Calculated properties

AlN, Os substitutional on Al (Os(Al)), net magnetization 3 μB (q = -2), 2 μB (q = -3) | DD-r²SCAN (remark: such barriers missed their lab check, and real ones can be far lower) | classical barrier for electron capture at charge state -2 (configuration-coordinate diagram) 0.01 eV | Marcus-theory energy barrier to electron capture, initial charge -2 0.01 eV
baddeleyite (ZrO₂), Ag substitutional on Zr (Ag(Zr)), net magnetization 0 μB (q = -1), 1 μB (q = -2) | HSE (remark: such barriers missed their lab check, and real ones can be far lower) | classical barrier for electron capture at charge state -1 (configuration-coordinate diagram) 0.93 eV | Marcus-theory energy barrier to electron capture, initial charge -1 0.89 eV